Calculated properties

| Compound | Symmetry | Method | Separation of the closest pair of atoms [Å] |
|---|---|---|---|
| ordered Ga₀.₅Al₀.₅N | Cm | DFT-PBE | 1.897 |